| Crystal | Symmetry | Case | Method | Remark | Lowest optical phonon at the zone centre (negative if imaginary) [cm⁻¹] |
|---|---|---|---|---|---|
| InPS3 | Cmc21 | - | r²SCAN+D3(BJ) | - | -175.9 |
| Ca2NiPtGa | Imm2 | at 6 GPa | r2SCAN meta-GGA | - | 106.2 |
| bixbyite In2O3 | - | (111) in-plane biaxial strain of +1.5% | DFT (PBEsol) | - | 94.97 |
| CaAu3SnGe | P-6m2 | - | PET-OMat-S (machine-learned potential) | - | -40.65 |
| PtCuAl2 intermetallic | Fm-3m | - | EAM (force field) | - | 119.0 |
| Cu3S2TaTe2 | Cmm2 | - | r2SCAN meta-GGA | - | 69.49 |
| Ga3AlSb2As2 | Fmm2 | - | HSE06 hybrid DFT | - | 71.33 |
| L12 Co3Ti | - | - | DFT-LDA | doubtful | 210.0 |